{"formula": "NiBr2", "sg": "R-3m", "case": "(0001) plane strained biaxially by +2.4%", "experimental value": "unstrained NiBr2 (CdCl2 type, R-3m): ordered moment = 2 μB (for Ni)", "xc": "GGA-PBE", "largest spin moment on one atom [μB]": 1.411}
{"formula": "LaIrNiAs2", "sg": "P3_221", "xc": "GGA-PBE", "largest spin moment on one atom [μB]": 0.000}